Simulation summary

| Compound | Method | Remark | Calculated lower sheet's gap [eV] | Calculated upper sheet's gap [eV] |
|---|---|---|---|---|
| vertical MoTeS/WSeTe heterostructure of monolayers | HSE06 with r2SCAN's spin-orbit shift | unreliable, as it has next to no gap | 1.49 | 1.49 |
| vertical PbI2/HfSe3 heterostructure of monolayers | HSE06 with r2SCAN's spin-orbit shift | - | 1.05 | 2.54 |
| In2Se3-tet on WS2 | HSE06 with r2SCAN's spin-orbit shift | - | 2.04 | 1.50 |
| vertical CH/HfS3 heterostructure of monolayers | HSE06 with r2SCAN's spin-orbit shift | unreliable, as it has next to no gap | 1.94 | 4.32 |